First-principles data

With DFT-r2SCAN, we obtain for Sc8CoCu2(010) surface (#12) (outermost layer Sc8CoCu2, subsurface Sc8CoCu2) a tensile surface stress averaged over directions of 1.2 N/m.